First-principles data

Task: estimate the r²SCAN result for Ca4ZrTi3Si4O20 (P-1).
Answer: static ε_r 27.1

Q: What does r²SCAN+rVV10 give for CaIn2As2 (R-3m)?
A: The calculated bandgap is 0.30 eV.

Q: What does HSE06 give for CaTcO3 (Pnma)?
A: The electronic part of the relative permittivity (ε_el) is 5.97, the refractive index (RI) is 2.44, the birefringence Δn is 0.041, the sub-bandgap reflectance is 0.176 and the electronic contribution to the polarizability is 8.62 Å³ per formula unit.

Task: estimate the r²SCAN result for Cs₂S₂O₈ (P2₁/c, monoclinic).
Answer: 1D u_rms(Cs) at 298 K 0.176 angstrom, 1D u_rms(S) at 298 K 0.158 angstrom and 1D u_rms(O) at 298 K 0.200 angstrom

Task: estimate the r²SCAN result for EuCu2Ge2 (I4/mmm).
Answer: Eu phonon band center 97 cm⁻¹, Cu phonon band center 137 cm⁻¹ and Ge phonon band center 165 cm⁻¹

Task: estimate the r²SCAN result for ErPt₂Si₂ (P4/nmm, tetragonal).
Answer: 1D u_rms(Er) at 0 K 0.034 angstrom, 1D u_rms(Pt) at 0 K 0.032 angstrom and 1D u_rms(Si) at 0 K 0.047 angstrom

Q: What does r²SCAN give for LaGeSbO₆ (P312, trigonal)?
A: The max. phonon frequency is 722 cm⁻¹, the frequency of the uppermost LO branch as q → 0 is 721 cm⁻¹, the ⟨ω_ph⟩ is 379 cm⁻¹, the Debye temperature θ_D from the average phonon frequency is 728 K, the widest gap in the phonon density of states is 21 cm⁻¹ and the zero-point vibrational energy is 70.6 meV per atom.

Task: estimate the r²SCAN result for ordered In₀.₂₅Al₀.₇₅P (P4̄3m, cubic) (T = 600 K).
Answer: frequency at 50% cumulative lattice thermal conductivity 66 cm⁻¹ and frequency at 90% cumulative lattice thermal conductivity 186 cm⁻¹

Task: estimate the r²SCAN+rVV10 result for In₂Se₃ (Cc, monoclinic).
Answer: minimum In–Se interatomic distance 2.52 angstrom

Task: estimate the r²SCAN+rVV10 result for Cu₃TaTe₂Se₂ (Cmm2, orthorhombic).
Answer: formation energy per atom -0.43 eV/atom

Task: estimate the r²SCAN result for BeP2 (P21/c).
Answer: max. phonon frequency 665 cm⁻¹, frequency of the uppermost LO branch as q → 0 665 cm⁻¹, ⟨ω_ph⟩ 397 cm⁻¹, Debye temperature θ_D from the average phonon frequency 762 K, widest gap in the phonon density of states 20 cm⁻¹ and zero-point vibrational energy 73.9 meV per atom

Task: estimate the HSE06 + spin-orbit coupling result for holes in Mg3(BO3)2 (Pnnm).
Answer: peak relaxation-time-normalized power factor at 300 K 19 ×10¹⁰ W/(m K² s), peak relaxation-time-normalized power factor at 600 K 33 ×10¹⁰ W/(m K² s) and peak relaxation-time-normalized power factor at 900 K 39 ×10¹⁰ W/(m K² s)

Task: estimate the r²SCAN + spin-orbit coupling result for holes in the valence band of CuAuIn₂Se₄ (I4̄2m, tetragonal) (remark: The undoped crystal's own electrons and holes change the coefficient by 10 μV/K or more up to 10¹⁹ per cm³ at 300 K, up to 10²⁰ at 600 K and up to 10²⁰ at 900 K, and the second set's often at heavier doping and lower temperature too. Those values, of which some even have their sign reversed, hang on the gap, and on giving electrons and holes the same relaxation time. r2SCAN usually makes a gap too narrow. HSE06 gives these bands a gap of 0.22 eV).
Answer: peak relaxation-time-normalized power factor at 300 K 12 ×10¹⁰ W/(m K² s), peak relaxation-time-normalized power factor at 600 K 37 ×10¹⁰ W/(m K² s) and peak relaxation-time-normalized power factor at 900 K 62 ×10¹⁰ W/(m K² s)

Task: estimate the r²SCAN + spin-orbit coupling result for holes in Ba4RhSbO8 (Cmmm) (remark: The undoped crystal's own electrons and holes change the coefficient by 10 μV/K or more up to 10¹⁹ per cm³ at 600 K and up to 10²⁰ at 900 K, and the second set's often at heavier doping and lower temperature too. Those values, of which some even have their sign reversed, hang on the gap, and on giving electrons and holes the same relaxation time. r2SCAN usually makes a gap too narrow. HSE06 gives these bands a gap of 1.84 eV).
Answer: Seebeck coefficient at 300 K and a carrier concentration of 1e+18 cm⁻³ 638 μV/K, Seebeck coefficient at 300 K and a carrier concentration of 1e+19 cm⁻³ 442 μV/K, Seebeck coefficient at 300 K and a carrier concentration of 1e+20 cm⁻³ 252 μV/K and Seebeck coefficient at 300 K and a carrier concentration of 1e+21 cm⁻³ 107 μV/K

Task: estimate the r²SCAN result for BaAuF6 (P-1).
Answer: 1D u_rms(Ba) at 0 K 0.040 angstrom, 1D u_rms(Au) at 0 K 0.032 angstrom and 1D u_rms(F) at 0 K 0.067 angstrom

Task: estimate the r²SCAN result for ZrSn2 (Fddd).
Answer: rms displacement u_rms of Zr along [100] at T = 298 K 0.070 angstrom, rms vibrational amplitude of Zr in the b direction at 298 K 0.077 angstrom, root mean square atomic displacement (Zr, ∥ c, 298 K) 0.068 angstrom, rms displacement u_rms of Sn along [100] at T = 298 K 0.081 angstrom, rms vibrational amplitude of Sn in the b direction at 298 K 0.088 angstrom and root mean square atomic displacement (Sn, ∥ c, 298 K) 0.074 angstrom